Simulation summary

Zr3ZnN(130) surface (#63); r2SCAN+rVV10; specific surface energy: 2.0 J/m²
CrSn15Te16 (#229); HSE; theoretical E_gap: 0.0 eV
ordered Ba0.25Sr0.75ZrO3 (#6); r²SCAN; elastic shear modulus: 87 GPa; Young modulus: 220 GPa
SmBiO2Br2 (#99); r2SCAN+rVV10; formation energy: -2.3 eV atom⁻¹
AsSe2 (#12); rev-vdW-DF2; mass density: 5.22 g/cm³; ΔE vs. competing phases: 27 meV atom⁻¹
ordered CuInTe1.5S0.5 (#5); HSE; theoretical E_gap: 1.0 eV
Ca6Co3RhO12 (#148); r2SCAN+U; bulk modulus: 133 GPa
ordered AgIn0.0625Ga0.5Al0.4375Se2 (#82); HSEsol; theoretical E_gap: 1.7 eV
Hf2VTe2 (#139); r2SCAN+rVV10; atomic volume: 23 Å³ per atom
Zn4Te3Se (P-43m); r2SCAN+rVV10 (remark: without LO-TO splitting); highest-frequency Γ mode without LO–TO splitting: 191 cm⁻¹
K3BiO4 (#2); HSE; theoretical E_gap: 2.9 eV
Ca2Co3O8 (#12); GGA-PBEsol (remark: the magnetic order is undecided); maximum local moment m_max: 0.66 μB; Js: 0.00 T; E(lowest non-FM order) − E(FM): -1 meV per magnetic atom
Y12Ni6Sn (Im-3); r²SCAN; bulk modulus: 61 GPa
Zr3Te2 (#139); r2SCAN+D4; exfoliation energy per unit area: 19.7 meV/Å^2; non-dispersion part of the exfoliation energy: 8 meV/Å^2
LiAuGa (#187); r²SCAN; formation energy: -0.4 eV atom⁻¹
CuGaGeS4 (#82), neutral S vacancy, in the sulfur-rich limit; r2SCAN+rVV10; defect formation enthalpy ΔHf: 2.2 eV
1T-ZrS2 (#164); rev-vdW-DF2; energy barrier for interlayer sliding: 2.80 meV/Å^2; sliding barrier ΔE_slide (larger value if there are two inequivalent gaps): 2.80 meV/Å^2
ordered CdSn0.5Si0.5P2 (#82); r²SCAN; theoretical E_gap: 1.6 eV
cristobalite-like GeSe2 (#122); r2SCAN+rVV10; atomic volume: 27 Å³ per atom
Li4Zr3O8 (P2/c); r²SCAN; theoretical E_gap: 4.4 eV
Mg2CdWO6(10-14) surface (#146); r²SCAN; specific surface energy: 1.0 J/m²
Zr5Te4 (#87); r2SCAN+rVV10; mass density: 7.12 g/cm³; ΔE vs. competing phases: -7 meV atom⁻¹; cohesive energy: 5.42 eV atom⁻¹; total DOS at the Fermi energy: 0.62 per eV per atom
MnZn5 (P-62m); r²SCAN; elastic shear modulus: 51 GPa; Young modulus: 130 GPa
GeSeS (#14); G₀W₀@r2SCAN (with r2SCAN's spin-orbit coupling added); theoretical direct QP gap (G₀W₀+SOC): 3.44 eV; lowest direct bandgap relative to the fundamental bandgap (one-shot GW with spin-orbit interaction): 0.35 eV
Ti4ZnBi2 (I4/mcm); r2SCAN+rVV10; mass density: 8.04 g/cm³; ΔE vs. competing phases: -7 meV atom⁻¹; cohesive energy: 4.06 eV atom⁻¹; total DOS at the Fermi energy: 0.63 per eV per atom
orthorhombic SmVO3; r2SCAN+U; E_f(V_O) at the surface: 5.59 eV
Ag24PtP7Te32 (#1); r2SCAN+rVV10; atomic volume: 29 Å³ per atom
cubic SrTiO3, interstitial Co atom; a hydrogen-like model (on r2SCAN's band mass) (remark: a hydrogen-like estimate); donor ionisation energy EC − ED calculated with HSE06: 0.00 eV
SmCu4Be (P-6m2); r²SCAN; atomic volume: 14 Å³ per atom
Hf2SnC MAX phase(0001) surface (#194); r²SCAN; C adsorption energy (r2SCAN): 1.21 eV
CaYPd8B2 (#191); r²SCAN; elastic shear modulus: 55 GPa; Young modulus: 147 GPa
NaNi3O5 (#11); r²SCAN; magnetization M: 0.0 μB per atom